{"formula": "InGaZnO4 (amorphous)", "case": "O atom (bonded to 2 Ga and 1 Zn; 3.54 Å from the defect) at interstitial H (charge -1; as a hydroxyl; nearest metals Ga at 2.5 Å, Ga at 2.5 Å, Zn at 2.6 Å, Zn at 3.0 Å and In at 3.3 Å)", "xc": "r²SCAN", "remark": "not checked against measurements; a learned potential made the glass; it may ionize in a larger cell; metals trap two of the electrons, and in HSE06 such forms are almost never as stable as charge +1; includes a lasting rearrangement of the glass; without the cell's charged background, about 0.2 eV higher per unit of positive charge; with the core hole its sign may differ", "initial-state O 1s binding-energy shift (relative to its element's mean in the defect-free film) [eV]": 0.07, "initial-state O 1s binding-energy shift (relative to the same atom without the defect) [eV]": -0.36}
{"formula": "a-In–Ga–Zn–O with cation ratio In:Ga:Zn = 1:2:1", "case": "O atom (bonded to 1 Ga and 2 Zn; 2.84 Å from the defect) at an O vacancy holding one H (charge +1; as H on metal; the missing O was bonded to 3 Ga; nearest metals Ga at 1.7 Å, Ga at 2.7 Å, Zn at 3.2 Å, Ga at 3.3 Å and Zn at 3.5 Å)", "xc": "r²SCAN", "remark": "not checked against measurements; a learned potential made the glass; without the cell's charged background, about 0.2 eV higher per unit of positive charge; with the core hole its sign may differ", "initial-state O 1s binding-energy shift (relative to its element's mean in the defect-free film) [eV]": -0.46, "initial-state O 1s binding-energy shift (relative to the same atom without the defect) [eV]": 0.09}
{"formula": "a-In–Ga–Zn–O with cation ratio In:Ga:Zn = 5:1:3", "case": "O atom (bonded to 4 Zn; 3.06 Å from the defect) at an O vacancy (charge 0; the missing O was bonded to 2 In and 2 Zn; nearest metals Zn at 1.7 Å, Zn at 1.8 Å, In at 2.4 Å, In at 2.7 Å and Zn at 2.7 Å)", "xc": "r²SCAN", "remark": "not checked against measurements; a learned potential made the glass; with the core hole its sign may differ", "initial-state O 1s binding-energy shift (relative to its element's mean in the defect-free film) [eV]": 0.49, "initial-state O 1s binding-energy shift (relative to the same atom without the defect) [eV]": -0.07}
{"formula": "amorphous indium gallium oxide with an atomic In:Ga ratio of 1:1", "case": "O atom (bonded to 1 In and 2 Ga; 3.76 Å from the defect) at interstitial H (charge -1; as a hydroxyl; nearest metals Ga at 2.4 Å, Ga at 2.5 Å, In at 2.7 Å, In at 2.7 Å and Ga at 2.7 Å)", "xc": "r²SCAN", "remark": "not checked against measurements; a learned potential made the glass; metals trap two of the electrons, and in HSE06 such forms are almost never as stable as charge +1; includes a lasting rearrangement of the glass; without the cell's charged background, about 0.2 eV higher per unit of positive charge; with the core hole its sign may differ", "initial-state O 1s binding-energy shift (relative to its element's mean in the defect-free film) [eV]": 0.13, "initial-state O 1s binding-energy shift (relative to the same atom without the defect) [eV]": 0.07}
{"formula": "a-In–Ga–Zn–O with cation ratio In:Ga:Zn = 3:1:2", "case": "O atom (bonded to 4 In; 3.14 Å from the defect) at an O vacancy holding two H (charge +2; as one H on metal and a hydroxyl; the missing O was bonded to 2 In, 1 Ga and 1 Zn; nearest metals In at 2.0 Å, In at 2.2 Å, Ga at 2.2 Å, Zn at 2.9 Å and Ga at 3.4 Å)", "xc": "r²SCAN", "remark": "not checked against measurements; a learned potential made the glass; without the cell's charged background, about 0.2 eV higher per unit of positive charge; with the core hole its sign may differ", "initial-state O 1s binding-energy shift (relative to its element's mean in the defect-free film) [eV]": 0.18, "initial-state O 1s binding-energy shift (relative to the same atom without the defect) [eV]": 0.08}
{"formula": "a-In–Ga–Zn–O with cation ratio In:Ga:Zn = 2:3:1", "case": "O atom (bonded to 2 Ga and 1 Zn; 3.29 Å from the defect) at an O vacancy (charge 0; the missing O was bonded to 1 In and 2 Ga; nearest metals Ga at 1.4 Å, Ga at 1.7 Å, In at 2.3 Å, Ga at 3.5 Å and Zn at 3.6 Å)", "xc": "r²SCAN", "remark": "not checked against measurements; a learned potential made the glass; with the core hole its sign may differ", "initial-state O 1s binding-energy shift (relative to its element's mean in the defect-free film) [eV]": -0.50, "initial-state O 1s binding-energy shift (relative to the same atom without the defect) [eV]": -0.09}
{"formula": "a-In–Ga–Zn–O with cation ratio In:Ga:Zn = 1:1:2", "case": "O atom (bonded to 2 Ga and 1 Zn; 3.99 Å from the defect) at interstitial H (charge -1; as a hydroxyl; nearest metals Ga at 2.3 Å, Zn at 2.4 Å, Zn at 2.5 Å, Zn at 2.5 Å and In at 3.1 Å)", "xc": "r²SCAN", "remark": "not checked against measurements; a learned potential made the glass; it may ionize in a larger cell; metals trap two of the electrons, and in HSE06 such forms are almost never as stable as charge +1; without the cell's charged background, about 0.2 eV higher per unit of positive charge; with the core hole its sign may differ", "initial-state O 1s binding-energy shift (relative to its element's mean in the defect-free film) [eV]": -0.12, "initial-state O 1s binding-energy shift (relative to the same atom without the defect) [eV]": 0.12}
{"formula": "amorphous indium zinc oxide with an atomic In:Zn ratio of 1:3", "case": "O atom (bonded to 2 In and 2 Zn; 3.26 Å from the defect) at an O vacancy (charge +2; the missing O was bonded to 1 In and 3 Zn; nearest metals Zn at 2.0 Å, Zn at 2.3 Å, In at 2.6 Å, Zn at 2.7 Å and Zn at 3.3 Å)", "xc": "r²SCAN", "remark": "not checked against measurements; a learned potential made the glass; without the cell's charged background, about 0.2 eV higher per unit of positive charge; with the core hole its sign may differ", "initial-state O 1s binding-energy shift (relative to its element's mean in the defect-free film) [eV]": 0.08, "initial-state O 1s binding-energy shift (relative to the same atom without the defect) [eV]": 0.00}
{"formula": "a-In–Ga–Zn–O with cation ratio In:Ga:Zn = 3:1:1", "case": "O atom (bonded to 3 In and 1 Ga; 2.81 Å from the defect) at an O vacancy (charge 0; the missing O was bonded to 3 In and 1 Ga; nearest metals In at 1.7 Å, Ga at 1.7 Å, In at 2.6 Å, In at 2.8 Å and In at 3.5 Å)", "xc": "r²SCAN", "remark": "not checked against measurements; a learned potential made the glass; with the core hole its sign may differ", "initial-state O 1s binding-energy shift (relative to its element's mean in the defect-free film) [eV]": 0.04, "initial-state O 1s binding-energy shift (relative to the same atom without the defect) [eV]": 0.09}
{"formula": "amorphous In-Ga-Zn oxide (In:Ga:Zn = 4:2:3)", "case": "O atom (bonded to 3 In and 1 Ga; 2.78 Å from the defect) at interstitial H (charge -1; as a hydroxyl; nearest metals Zn at 2.4 Å, Ga at 2.5 Å, Zn at 3.0 Å, In at 3.2 Å and Ga at 3.3 Å)", "xc": "r²SCAN", "remark": "not checked against measurements; a learned potential made the glass; it may ionize in a larger cell; metals trap two of the electrons, and in HSE06 such forms are almost never as stable as charge +1; includes a lasting rearrangement of the glass; without the cell's charged background, about 0.2 eV higher per unit of positive charge; with the core hole its sign may differ", "initial-state O 1s binding-energy shift (relative to its element's mean in the defect-free film) [eV]": 0.14, "initial-state O 1s binding-energy shift (relative to the same atom without the defect) [eV]": -0.13}
{"formula": "a-In–Ga–Zn–O with cation ratio In:Ga:Zn = 2:1:1", "case": "O atom (bonded to 1 Ga and 2 Zn; 2.37 Å from the defect) at interstitial H (charge -1; as H on metal; nearest metals In at 1.7 Å, Zn at 2.3 Å, Ga at 3.0 Å, In at 3.4 Å and In at 3.4 Å)", "xc": "r²SCAN", "remark": "not checked against measurements; a learned potential made the glass; usually not the lowest form at this charge; without the cell's charged background, about 0.2 eV higher per unit of positive charge; with the core hole its sign may differ", "initial-state O 1s binding-energy shift (relative to its element's mean in the defect-free film) [eV]": 0.01, "initial-state O 1s binding-energy shift (relative to the same atom without the defect) [eV]": -0.17}
{"formula": "a-In–Ga–Zn–O with cation ratio In:Ga:Zn = 1:4:1", "case": "O atom (bonded to 3 Ga; 3.70 Å from the defect) at an O vacancy (charge +2; the missing O was bonded to 3 Ga; nearest metals Ga at 2.0 Å, Ga at 2.1 Å, Ga at 2.2 Å, Ga at 2.9 Å and Ga at 3.5 Å)", "xc": "r²SCAN", "remark": "not checked against measurements; a learned potential made the glass; includes a lasting rearrangement of the glass; without the cell's charged background, about 0.2 eV higher per unit of positive charge; with the core hole its sign may differ", "initial-state O 1s binding-energy shift (relative to its element's mean in the defect-free film) [eV]": 0.13, "initial-state O 1s binding-energy shift (relative to the same atom without the defect) [eV]": -0.08}